Ti(CH3)Cl* dissociation to Ti(CH3)* + Cl* on the (110) face of the γ phase of TiAl, Al-terminated was studied in rev-vdW-DF2, where its TS Ti···Cl distance (bond cleavage) equals 3.90 Å, its magnitude of the imaginary frequency at the transition state in the rigid-slab approximation equals 40 cm^-1, its net charge on the adsorbate at the saddle point (Bader partitioning) equals -0.82 e and its ZPE correction to the forward barrier equals -0.02 eV.

Within rev-vdW-DF2, the reaction TiCpCl2* → TiCpCl* + Cl* on Al-terminated Al3Ti(110) is found to have a TS Ti···Cl distance (bond cleavage) of 3.31 Å, a magnitude of the imaginary frequency at the transition state in the rigid-slab approximation of 88 cm^-1, a net charge on the adsorbate at the saddle point (Bader partitioning) of -0.90 e and a ZPE correction to the forward barrier of -0.02 eV.